Task: estimate the DFT (r2SCAN) result for Ni4Pt3 (space group R3).
Answer: Ni 3d partial density of states at the Fermi level per eV per Ni atom 1.37 and Pt 5d partial density of states at the Fermi level per eV per Pt atom 0.62